wet-chemical Ge-Si bond oxidation in SiGe (GeH3-SiH3 cluster) by aqueous H2O2 containing HF, +3 explicit H2O, [preassociated etchant] = 1 M, stepwise oxidation by ωB97M-V/SMD//B3LYP-D4 (remark: this method missed its lab check; the change with temperature is unreliable; ωB97M-V's barriers for Ge and SiGe are far above those from measured etch rates) => Gibbs energy barrier at 80 °C (largest rise from the reactants or any minimum reached first) 137.7 kJ/mol, log10 of the Eyring rate per bond in s⁻¹ (80 °C, 1 mol/L of preassociated etchant) -7.5
OH⁻-induced splitting of GeH2(SiH3)-SiH3 (SiGe model cluster) at its Ge–Si bond under aqueous conditions, 1 M etchant, no further explicit water, direct path not via an adduct by ωB97M-V/SMD//B3LYP-D4 (remark: this method missed its lab check; the change with temperature is unreliable; with so few waters the barrier may be far off; ωB97M-V's barriers for Ge and SiGe are far above those from measured etch rates) => Gibbs energy barrier at 80 °C (largest rise from the reactants or any minimum reached first) 83.3 kJ/mol, log10 of the Eyring rate per bond in s⁻¹ (80 °C, 1 mol/L of etchant) 0.5
cleavage of the Sn-O bond of a Sn(OH)3-OZn(OH)(H2O)2 model cluster (oxide of In, Ga, Zn or Sn, e.g. IGZO, ITO) by H3PO4 in water, 3 added explicit waters, c(etchant) = 1 mol/L, via initial addition of the new group to the metal by ωB97M-V/SMD//B3LYP-D4 (remark: this method missed its lab check; the change with temperature is unreliable; the metal has fewer neighbors than in many solids, so may react far more easily than its film; the metal may hold too few waters; ωB97M-V's barriers on metals are below measured ones; forms with a further bridge, which can be much lower, were left out) => Gibbs energy barrier at 80 °C (largest rise from the reactants or any minimum reached first) 41.9 kJ/mol, log10 of the Eyring rate per bond in s⁻¹ (80 °C, 1 mol/L of etchant) 6.7, Gibbs energy barrier at 160 °C (largest rise from the reactants or any minimum reached first) 42.9 kJ/mol, log10 of the Eyring rate per bond in s⁻¹ (160 °C, 1 mol/L of etchant) 7.8
H2F3⁻-induced splitting of Si(OH)F2-OSi(OH)3 (SiO2 model cluster) at its Si–O bond under aqueous conditions, with 3 extra explicit water molecules and 1 M etchant, via an associative route by ωB97M-V/SMD//B3LYP-D4 (remark: this method missed its lab check; the change with temperature is unreliable) => Gibbs energy barrier at 80 °C (largest rise from the reactants or any minimum reached first) 29.6 kJ/mol, log10 of the Eyring rate per bond in s⁻¹ (80 °C, 1 mol/L of etchant) 8.5
aqueous germanium–hydrogen bond oxidation in the GeH(SiH3)2–H cluster model of SiGe with HO2⁻ as the oxidizing agent, extra explicit H2O: 3, etchant: 1 mol/L, mechanism: one-step oxidation by ωB97M-V/SMD//B3LYP-D4 (remark: this method missed its lab check; the change with temperature is unreliable; probably too high, as this functional overestimates saddles with a long O-O bond; ωB97M-V's barriers for Ge and SiGe are far above those from measured etch rates) => Gibbs energy barrier at 80 °C (largest rise from the reactants or any minimum reached first) 140.4 kJ/mol, log10 of the Eyring rate per bond in s⁻¹ (80 °C, 1 mol/L of etchant) -7.9
the aqueous cleavage of the Si-C bond of Si(OH)3-CF3 (a cluster model of a low-k film, as made or after a plasma) by water, 3 further explicit waters, in pure water, associative path by ωB97M-V/SMD//B3LYP-D4 (remark: this method missed its lab check; the change with temperature is unreliable) => Gibbs energy barrier at 80 °C (largest rise from the reactants or any minimum reached first) 102.0 kJ/mol, log10 of the Eyring rate per bond in s⁻¹ (80 °C, in pure water) -2.2, Gibbs energy barrier at 160 °C (largest rise from the reactants or any minimum reached first) 117.2 kJ/mol, log10 of the Eyring rate per bond in s⁻¹ (160 °C, in pure water) -1.2
Si–C bond scission by water in the low-k SiOCH cluster model SiF3–CH3 under aqueous conditions, 1 extra explicit H2O, pure water, associative mechanism by ωB97M-V/SMD//B3LYP-D4 (remark: this method missed its lab check; the change with temperature is unreliable) => Gibbs energy barrier at 80 °C (largest rise from the reactants or any minimum reached first) 172.5 kJ/mol, log10 of the Eyring rate per bond in s⁻¹ (80 °C, in pure water) -12.6, log10 of the Eyring rate per bond in s⁻¹ (160 °C, in pure water) -9.4
aqueous Al-O scission with HCl as the etching species (Al(OH)F(H2O)-OAl(OH)2(H2O) cluster for Al2O3), explicit solvation by 3 extra waters, 1 molar etchant in preassociated form, bond from metal to entering group formed first by ωB97M-V/SMD//B3LYP-D4 (remark: this method missed its lab check; the change with temperature is unreliable; the metal has fewer neighbors than in many solids, so may react far more easily than its film; the metal may hold too few waters; ωB97M-V's barriers on metals are below measured ones; forms with a further bridge, which can be much lower, were left out) => Gibbs energy barrier at 80 °C (largest rise from the reactants or any minimum reached first) 62.5 kJ/mol, log10 of the Eyring rate per bond in s⁻¹ (80 °C, 1 mol/L of preassociated etchant) 3.6
aqueous etching of the Si–O linkage of the cluster Si(OH)3-OCH3, a model of deposited SiO2, by H3PO4, with 3 extra explicit water molecules and 1 M etchant, via an associative route by ωB97M-V/SMD//B3LYP-D4 (remark: this method missed its lab check; the change with temperature is unreliable) => Gibbs energy barrier at 80 °C (largest rise from the reactants or any minimum reached first) 79.1 kJ/mol, log10 of the Eyring rate per bond in s⁻¹ (80 °C, 1 mol/L of etchant) 1.2, Gibbs energy barrier at 160 °C (largest rise from the reactants or any minimum reached first) 97.0 kJ/mol, log10 of the Eyring rate per bond in s⁻¹ (160 °C, 1 mol/L of etchant) 1.3
the aqueous oxidation of the Ge-Ge bond of Ge(OH)3-GeH3 (a cluster model of germanium) by H2O2 with F⁻, 3 further explicit waters, etchant at 1 mol/L, its parts already together, multistep oxidation by ωB97M-V/SMD//B3LYP-D4 (remark: this method missed its lab check; the change with temperature is unreliable; probably too high, as this functional overestimates saddles with a long O-O bond; ωB97M-V's barriers for Ge and SiGe are far above those from measured etch rates) => Gibbs energy barrier at 80 °C (largest rise from the reactants or any minimum reached first) 131.1 kJ/mol, log10 of the Eyring rate per bond in s⁻¹ (80 °C, 1 mol/L of preassociated etchant) -6.5
Si-Si bond of the silicon native-oxide cluster model SiH(OSiH3)(SiH3)-SiH3 undergoing oxidation by H2O2 plus HCl in aqueous solution, one-step oxidation mechanism, with 3 additional explicit waters, etchant as a preformed complex at 1 M by ωB97M-V/SMD//B3LYP-D4 (remark: this method missed its lab check; the change with temperature is unreliable) => Gibbs energy barrier at 80 °C (largest rise from the reactants or any minimum reached first) 123.7 kJ/mol, log10 of the Eyring rate per bond in s⁻¹ (80 °C, 1 mol/L of preassociated etchant) -5.4
NH2O⁻-induced rupture of the Si–H bond of Si(OH)3-H in aqueous media, with 3 extra explicit water molecules and 1 M etchant, via an associative route by ωB97M-V/SMD//B3LYP-D4 (remark: this method missed its lab check; the change with temperature is unreliable) => Gibbs energy barrier at 80 °C (largest rise from the reactants or any minimum reached first) 65.0 kJ/mol, log10 of the Eyring rate per bond in s⁻¹ (80 °C, 1 mol/L of etchant) 3.3
In(OH)2(H2O)-PH2 + Cl2 reaction in water (In–P bond oxidation, cluster model of InP), extra explicit H2O: 3, etchant: 1 mol/L, reaction type: multistep oxidation by ωB97M-V/SMD//B3LYP-D4 (remark: this method missed its lab check; the change with temperature is unreliable; a lower path may exist; the metal has fewer neighbors than in many solids, so may react far more easily than its film; the metal may hold too few waters; ωB97M-V's barriers on metals are below measured ones) => Gibbs energy barrier at 80 °C (largest rise from the reactants or any minimum reached first) 8.1 kJ/mol, log10 of the Eyring rate per bond in s⁻¹ (80 °C, 1 mol/L of etchant) 11.7
OH⁻-induced rupture of the Si–F bond of Si(OH)3-F in aqueous media, no added explicit water, 1 mol L⁻¹ etchant, associative reaction path by ωB97M-V/SMD//B3LYP-D4 (remark: this method missed its lab check; the change with temperature is unreliable; with so few waters the barrier may be far off) => Gibbs energy barrier at 80 °C (largest rise from the reactants or any minimum reached first) 57.9 kJ/mol, log10 of the Eyring rate per bond in s⁻¹ (80 °C, 1 mol/L of etchant) 4.3
wet-chemical oxidation of silicon by an aqueous HF/H2O2 mixture as modeled at the Si-Si bond of the SiF3-SiH3 cluster, +3 explicit H2O, [preassociated etchant] = 1 M, stepwise oxidation by ωB97M-V/SMD//B3LYP-D4 (remark: this method missed its lab check; the change with temperature is unreliable) => Gibbs energy barrier at 80 °C (largest rise from the reactants or any minimum reached first) 75.5 kJ/mol, log10 of the Eyring rate per bond in s⁻¹ (80 °C, 1 mol/L of preassociated etchant) 1.7
aqueous cleavage of the Si-O bond of Si(OH)3-OGe(OH)3 (a cluster model of SiGe's oxide) by F⁻ with NH4⁺, 1 M pre-complexed etchant, +3 explicit H2O, associative route by ωB97M-V/SMD//B3LYP-D4 (remark: this method missed its lab check; the change with temperature is unreliable) => Gibbs energy barrier at 80 °C (largest rise from the reactants or any minimum reached first) 53.3 kJ/mol, log10 of the Eyring rate per bond in s⁻¹ (80 °C, 1 mol/L of preassociated etchant) 5.0